Compound; Space group; System; Theory; Remark; Result
NbSbO4; Pna21; F on O's site, site 4a at 0.08 0.7 0.44, in the growth that favours it most; r2SCAN with HSE06 band edges; further charges may be stable; formation energy in the +1 charge state with the Fermi level at the valence band maximum -2.25 eV
ordered Ba0.5Ca0.5ZnGe(10-11) slab; P-3m1, #164; Ca termination above Zn; r2SCAN; -; work function 2.63 eV
indium gallium zinc oxide; R3m, #160; neutral Ga monovacancy (V_Ga), Ga-rich; r2SCAN; -; defect formation energy 9.19 eV
double perovskite lanthanum magnesium titanate; -; La monovacancy (V_La); r2SCAN with HSE06 band edges; further charges may be stable; "double donor level (+2/+1) above E_v 0.95 eV; double donor level (+2/+1) below E_c 3.99 eV; transition level (+1/-2) above E_v 1.08 eV; transition level (+1/-2) below E_c 3.86 eV; triple acceptor level (-2/-3) above E_v 1.24 eV; triple acceptor level (-2/-3) below E_c 3.70 eV"